bilayer of α-In2Se3 (fourfold side down) on α-In2Se3 (fourfold side up) in AcBbA AbBcA stacking, under +2% biaxial strain, stacking listed bottom to top, anions in uppercase / rev-vdW-DF2 (remark: not checked against measurements; a layer's own planes slip at some shifts, so it may keep its form only by symmetry; sensitive to the choice of valence shells) / energy relative to AcBbA BcCaB stacking 103.64 meV per unit cell / interlayer spacing between the facing atomic planes 3.841 Å
bilayer of α-In2Se3-type In2S3 (fourfold side down) on α-In2Se3-type In2S3 (fourfold side up) midway between AcBbA BcCaB and AcBbA CaAbC stacking, site order: bottom to top, uppercase = anion / HSE06-D3(BJ) on r²SCAN+rVV10 geometries (remark: not checked against measurements; a layer's own planes slip at some shifts, so it may keep its form only by symmetry; sensitive to the layer spacing, which this method didn't relax) / energy relative to AcBbA BcCaB stacking 27.97 meV per unit cell